{"formula": "In-Ga-Zn oxide (amorphous, 2:2:1 metal atomic ratio)", "case": "O atom (bonded to 2 In, 1 Ga and 1 Zn; 2.66 Å from the defect) at interstitial H (charge -1; as a hydroxyl; nearest metals Ga at 2.3 Å, Ga at 2.8 Å, In at 2.9 Å, Zn at 2.9 Å and In at 3.3 Å)", "xc": "DFT-r2SCAN", "remark": "such values missed their lab check; a learned potential made the glass; metals trap two of the electrons, and in HSE06 such forms are almost never as stable as charge +1; includes a lasting rearrangement of the glass", "oxygen-17 quadrupolar coupling C_Q [MHz]": 3.14, "electric field gradient asymmetry parameter": 0.71}
{"formula": "P-for-Al substitution at the (211) twin boundary in θ-CuAl2", "case": "one solute atom per 0.74 nm²", "xc": "RPBE", "remark": "not checked against measurements; a lower, rearranged form isn't counted", "effect of solute on work of separation, per solute atom, Rice-Wang (positive = cohesion-enhancing, negative = embrittling), ground-state solute site on either fracture surface [eV]": -0.51}
{"formula": "amorphous InGaZnO4", "case": "Ga atom (bonded to 4 O; 3.15 Å from the defect) at an O vacancy (charge 0; the missing O was bonded to 2 Ga and 1 Zn; nearest metals Ga at 2.3 Å, Zn at 2.7 Å, Ga at 3.1 Å, Ga at 3.2 Å and Zn at 3.5 Å)", "xc": "DFT-r2SCAN", "remark": "such values missed their lab check; a learned potential made the glass; includes a lasting rearrangement of the glass; the sign means little, as η is near 1", "nuclear quadrupole coupling constant C_Q of ⁷¹Ga [MHz]": -12.3, "electric field gradient asymmetry parameter": 0.93}
{"formula": "Ti in place of one Nb atom 4.6 Å below the Nb(110) surface", "xc": "rev-vdW-DF2", "perpendicular height of titanium measured from the outermost atoms of the clean surface [Å]": -4.57, "Ti displacement from the ideal lattice site [Å]": 0.01, "shortest d(Ti–Nb) [Å]": 2.85, "AIM atomic charge q_Ti [e]": 0.81, "largest shift in a host atom's position [Å]": 0.05}
{"formula": "hcp-Ru(0001) with post-deposition-annealed C, 7.9 atoms/nm² placed at random", "case": "mean of 2 samples, 101 Å² surface cell", "xc": "DFT-r2SCAN", "remark": "not checked against measurements", "k∥-conserving fraction of electron reflection": 0.20, "fraction of electrons reflected into a different band": 0.61}
{"formula": "bare RuAl(110)", "case": "etch step SF6(g) → F (on 1 Al) + SF5 (on 2 Ru), where the SF5 is held only through its F, with no bond from its S to the surface (SF6 breaking its S-F bond), 1.00 nm² cell", "xc": "r²SCAN+rVV10", "remark": "r2SCAN+rVV10's magnetism here may be an artefact", "Bader charge of the reacting S at the TS [e]": 3.38, "Bader charge of the reacting F at the TS [e]": -0.65}
{"formula": "hydrogenated amorphous silicon carbide (SiC:H) with 42% H (modelled as Si40C44H60)", "case": "reaction Si-H + NH3 → Si-NH2 + H2 of one molecule with one Si-H bond, at one 1.49 Å bond picked as typical, with the attacked Si bonded to 2 H and 2 C, and the leaving H to 1 Si, in the product", "xc": "r²SCAN+rVV10", "remark": "the glass is a bond-switching model", "atoms-in-molecules (AIM) charge on the Si undergoing attack [e]": 2.84, "Bader charge of the molecule-derived N [e]": -1.62}
{"formula": "ZrIn2", "sg": "I41/amd", "case": "r2SCAN structure", "xc": "LAK", "average Fermi velocity [×10⁵ m/s]": 6.31}
{"formula": "trimethyl(pyrrolidino)silane adsorbed on hydroxylated monoclinic HfO2(-111), with 2.3 terminal OH and 2.3 bridging OH per nm²", "case": "coverage 0.76 per nm², intact", "xc": "rev-vdW-DF2//r²SCAN+rVV10", "remark": "not checked against measurements", "adsorption energy (negative if bound) [eV]": -1.07}
{"formula": "Mo", "sg": "Im-3m", "case": "N trapped at a vacancy, vacancies in equilibrium, under 1 bar each of NH3 and H2, if no compound forms", "xc": "PBEsol on rescaled r²SCAN geometries", "remark": "not checked against measurements", "log10 of the nitrogen solubility (atoms per host atom) at 100 °C": -28.0, "log10 of the nitrogen solubility (atoms per host atom) at 400 °C": -14.6, "log10 of the nitrogen solubility (atoms per host atom) at 800 °C": -8.2}
{"formula": "cyclo-CH(CH3)CH2CH2CH2CH2/HfN(100) (Hf/N termination)", "xc": "detailed balance with unit sticking on rev-vdW-DF2", "remark": "this method missed its lab check on binding energies; the program warned about an electronic state", "log10(k_des/s⁻¹) at 200 °C": 10.6, "log10(k_des/s⁻¹) at 300 °C": 11.6, "log10(k_des/s⁻¹) at 400 °C": 12.2}
{"formula": "Bi2 Pd3 S2", "sg": "I2_13", "case": "r2SCAN structure", "xc": "DFT-HSE06", "ρ₀λ product (constant mean free path approximation) [×10⁻¹⁶ Ω m²]": 29.6}
{"formula": "CH3CH2CH3 adsorbed on Si-terminated CoSi2(111)", "xc": "r²SCAN+rVV10//rev-vdW-DF2", "remark": "the same calculation in rev-vdW-DF2 missed its lab check on binding energies", "Gibbs free energy change on adsorption (harmonic) at 200 °C and 10 Pa [eV]": 0.78, "Gibbs free energy change on adsorption (harmonic) at 300 °C and 10 Pa [eV]": 0.99, "Gibbs free energy change on adsorption (harmonic) at 400 °C and 10 Pa [eV]": 1.20}
{"formula": "aqueous cleavage of the Ge-S bond of Ge(OH)3-SGeH3 (a cluster model of sulfur-passivated germanium) by H2O2 (keeping its O-O bond)", "case": "3 further explicit waters, etchant at 1 mol/L, an alternative to the lowest path found, associative path", "xc": "r²SCAN-D4/SMD//B3LYP-D4", "remark": "this method missed its lab check", "ΔG‡ at 25 °C (maximum rise in G from the reactants or any prior minimum) [kJ mol⁻¹]": 86.5}
{"formula": "Rh1 Si1", "sg": "Pnma", "case": "freestanding NW (wire axis ∥ [100], D = 0.43 nm), 6 atoms per repeat, as Rh3Si3, 300 K, current along the wire", "xc": "PBEsol + non-self-consistent spin-orbit coupling on rescaled r²SCAN geometries", "remark": "not checked against measurements; partly reconstructed from the ideal cut", "ballistic conductance for a Fermi level shift of -0.2 eV [G₀]": 0.971, "ballistic conductance for a Fermi level shift of -0.1 eV [G₀]": 0.997, "ballistic conductance for a Fermi level shift of +0.1 eV [G₀]": 0.998, "ballistic conductance for a Fermi level shift of +0.2 eV [G₀]": 0.933}
{"formula": "the gas-phase reaction cyclo[C(CH2CH3)(SiH3)CHCHCHCH] → EtCp + SiH3", "xc": "rev-vdW-DF2//PBE0-D3(BJ)", "remark": "not checked against measurements", "298 K enthalpy of reaction [kJ mol⁻¹]": 262.6}